Calculated properties

| Formula | Symmetry | Case | Functional | Remark | Result |
|---|---|---|---|---|---|
| wurtzite AlN | P63mc | Cr on Al's site, net spin 1 μB at charge +2 and 2 μB at charge +1 | DD-r²SCAN | - | mass-weighted displacement ΔQ between charge states +2 and +1 0.82 amu^½ Å; largest shift in atomic position between the relaxed +2 and +1 charge states 0.08 Å |
| MgZnO2 | Pmc21 | Bi on Zn's site, an ordered alloy | r²SCAN with HSE06 band edges + a hydrogenic model with r²SCAN's band mass | spin-orbit coupling matters here, and is left out; the host's gap may be too narrow | (0/1+) defect level above the top of the valence band 3.78 eV; (0/1+) defect level below the bottom of the conduction band 0.08 eV |
| HF-mediated Sc–O bond scission in the Sc2O3 model cluster Sc(OH)2(H2O)-OSc(OH)2(H2O) in water | - | 3 further explicit waters, etchant at 1 mol/L, a path on which the metal first binds the new group | r²SCAN-D4/SMD//B3LYP-D4 | this method missed its lab check; the metal has fewer neighbors than in many solids, so may react far more easily than its film; the metal may hold too few waters; ωB97M-V's barriers on metals are below measured ones; forms with a further bridge, which can be much lower, were left out | Gibbs free energy of activation ΔG‡ at 25 °C for the greatest climb from the reactants or any previously reached minimum 34.1 kJ mol⁻¹; log10(k_Eyring/s⁻¹) per bond at 25 °C with 1 mol/L etchant 6.8 |
| monoclinic ZrO2 | - | Nb-La pair (Nb_Zr–La_Zr), charge +1, spin 1/2, about C1 symmetry, nucleus: Zr with 7 O at 2.03 to 2.32 Å, 2.23 Å from the atom with the most spin | HSE06 hybrid DFT | a lower, rearranged state exists; the isotropic part lacks core polarization | ⁹¹Zr dipolar hyperfine term T (A∥ = a_iso + 2T) -3.31 MHz |
| α-cristobalite SiO2(101) with a single-silanol density of 4.9 nm⁻² | - | band of the symmetric C-H stretch of CH3 bonded to Hf (one mode per cell) at the reacting site after the step O-H* + Hf(MeCp)2Me(OMe) → O-Hf(MeCp)2Me* + MeOH, 1.6 nm² cell | r²SCAN+rVV10 | such values missed their lab check in r2SCAN+rVV10; the product may have lower forms | harmonic frequency 2972 1/cm; ν_anh (Morse estimate) 2842 1/cm; harmonic wavenumber ν̃ of the deuterated analogue (D instead of H) 2128 1/cm |
| aqueous cleavage of the Si-Si bond of SiH-Si at a corner of a ten-atom cage cut from silicon and capped with H, as on a (111) face (a cluster model of silicon) by HF with H3O⁺ | - | 3 further explicit waters, etchant at 1 mol/L, its parts already together, direct path with no adduct | r²SCAN-D4/SMD//B3LYP-D4 | this method missed its lab check | ΔGRC relative to isolated reactants (T = 25 °C) 32.9 kJ mol⁻¹; free energy of activation (ΔG‡) measured from the separate reactants for Si-Si bond rupture accompanied by Si-F bond formation and 3 hydrogen transfers at 25 °C 158.4 kJ mol⁻¹; Gibbs free energy change from the separated reactants to the product complex at 25 °C -8.8 kJ mol⁻¹ |
| 4H-SiC(0001), with one OH on each top Si atom | - | ordered monolayer of the silanetriol C2H8O3Si (O-H* + R-Si(OH)3 → O-Si(OH)2R* + H2O, R = ethyl), 3.49 molecules per nm², 2 per cell | optB88-vdW on rev-vdW-DF2 geometries | this kind of calculation missed its lab check; on the hexagonally stacked one of this polytype's two terraces; such changes were mostly too negative; the silanes aren't cross-linked; the uncoated slab has two close forms, which differ in work function | work function shift ΔΦ on coating (vacuum-level step, excluding band bending) 0.51 eV |
| Ni3Si | Pm-3m | L12 structure, in tension along [111], other stresses relaxed | r2SCAN meta-GGA | past the first instability in r2SCAN | volumetric strain at a tensile strain of 25% 16.9 %; volumetric strain at a tensile strain of 27.5% 18.9 % |
| amorphous In-Zn oxide (In:Zn = 1:3) | - | Zn atom (bonded to 4 O; 3.78 Å from the defect) at an O vacancy with one H 3.4 Å away (charge -1; as H on metal; the missing O was bonded to 4 Zn; the metals nearest to the vacant site are In at 1.8 Å, Zn at 1.9 Å, Zn at 1.9 Å, Zn at 2.7 Å and Zn at 3.1 Å) | LAK on r²SCAN geometries | such values missed their lab check; a learned potential made the glass; it may ionize in a larger cell; metals trap two of the electrons, and in HSE06 such forms are almost never as stable as charge +1; the sign means little, as η is near 1 | zinc-67 quadrupolar coupling C_Q 12.8 MHz |
| unpassivated (110) face of rutile-structured TiO2 | - | ordered monolayer of the phosphonic acid C11H25O3P (R-PO(OH)2 → RPO3H* + H*, R = undecyl, H* on a surface anion) | rev-vdW-DF2 | not checked against measurements; sensitive to the slab's thickness; a small difference, which magnifies errors; at one density or more, protons moved, so the layer isn't quite the equation's product | grafting energy per additional molecule between grafting densities of 2.61 and 3.49 nm⁻² (negative = favourable) -2.5 eV |
| the gas-phase oxidative addition Cu(hfac) + HI → CuH(hfac)I | - | hfac: hexafluoroacetylacetonate | r²SCAN-D4 on a saddle from the learned potential OrbMol-v2 | not checked against measurements; DFT didn't confirm this saddle | electronic energy of the transition state with respect to the separated reactants, triplet pathway 111.5 kJ mol⁻¹ |
| adsorbed CH3OH on Ru(0001) bearing 2.9 preadsorbed trimethylenemethane (tmm) units per nm² | - | 1.02 nm² cell, tmm: trimethylenemethane | RPBE//rev-vdW-DF2 | the same calculation in rev-vdW-DF2 missed its lab check on clean surfaces; it binds differently on the clean surface | change in adsorption energy relative to the clean surface (positive = weaker binding) 0.18 eV |
| MoSi2 | - | step running along the [1-10] direction on the (110) facet, C11b structure, unreconstructed, one layer high | RPBE on rescaled PBEsol geometries | not checked against measurements; not converged with the slab's thickness or the k-mesh; fitted to a few narrow terraces | step-step repulsion strength A (energy per length A/w² at step spacing w) -719 meV Å |
| rutile SnO2 | P42/mnm, #136 | substitutional Ni impurity at the Sn site (Ni_Sn), net spin 1 μB at charge +1 and 0 μB at charge 0 | HSE06 hybrid DFT | - | mass-weighted displacement ΔQ between charge states +1 and 0 2.75 amu^½ Å; largest shift in atomic position between the relaxed +1 and 0 charge states 0.14 Å |
| hexagonal GaN | - | Li-Ca pair (Li_i–Ca_Ga), in its lowest form at each charge | r2SCAN meta-GGA | not checked against measurements | V_rel (q = 0) 15.9 Å3; strain derivative of the formation energy in charge state 0 under tensile biaxial strain in the (001) plane -342 meV/%; dE_f/dε for uniaxial stress ∥ [100] (ε > 0 in tension, q = 0, min. over orientations) -119 meV/%; strain sensitivity of the defect formation energy under [100] uniaxial tensile stress, signed maximum over orientations (q = 0) -109 meV/% |
| the reaction Al(CH3)F* → Al(CH3)* + F* on Al/Ru-terminated RuAl(110) | - | - | rev-vdW-DF2 | - | Al–F distance in the transition state, breaking bond 2.81 Å; rigid-slab imaginary frequency at the first-order saddle point, given as a positive number 62 1/cm; Bader charge on the adsorbate in the transition state (net) 0.23 e; ZPVE correction to the forward barrier height -0.03 eV |